* TaMoRuCo4Rh (Amm2), +1.5% uniaxial strain along [100]: MACE-MPA-0 (machine-learned potential) V/N 12.9 A^3/atom
* WMoO6 (R3m): vdW-DF-C09 calculated direct gap Eg,dir 2.013 eV
* Si5GeN8 (Cc): HSE06 hybrid DFT calculated direct gap Eg,dir 5.863 eV
* RuPb2 (P4/mmm): OFR2 V/N 23.3 A^3/atom